Calculated properties

With PBEsol on HSE06 geometries, we obtain for Ir in an interstitial position (Ir(i)) in 4H-SiC (4H polytype, charge 0, spin 1/2, about C1 symmetry, nucleus: C with 4 Si at 1.88 to 1.90 Å, 3.01 Å from the atom with the most spin) a ¹³C isotropic hyperfine parameter a_iso of 21.8 MHz, a b(¹³C) (where A∥ = a + 2b) of 2.69 MHz and an integrated spin magnetization in the atom's Voronoi volume of 0.029 electrons. Calculations on Ge on C's site next to a vacancy of C in C (Fd-3m) (charge -1, spin 1/2, about C2h symmetry, nucleus: C with 3 C at 1.50 to 1.53 Å and 1 Ge at 2.02 Å, with the most spin, mean of 4 alike) with HSE06 yield a ¹³C isotropic hyperfine parameter a_iso of 82.5 MHz, a b(¹³C) (where A∥ = a + 2b) of 22.1 MHz, an integrated spin magnetization in the atom's Voronoi volume of 0.191 electrons, a s contribution to the site's PAW-sphere spin magnetisation of 0.015 electrons and an integrated p spin density inside the atomic PAW sphere of 0.121 electrons.